Calculated properties

compound & symmetry & functional & remark & energy of formation [eV/atom] \\
\hline
Pb$_{2}$SnMgSe$_{4}$ & Pm, no. 6 & rSCAN & doubtful: it includes the strain energy of another functional's geometry & -0.69 \\
MgGeN$_{2}$ & P3m1, no. 156 & RPA@r2SCAN & - & -0.49 \\